Calculated properties

Within HSE06 hybrid DFT, an O vacancy in amorphous InGaZnO4 of low density (4.75 g/cm³) (mean over 3 sites with 3 In around the O site) (remark: a learned potential made the glass; not checked against measurements) is found to have a lowest single-step vacancy migration energy, charge state +2 of 0.42 eV.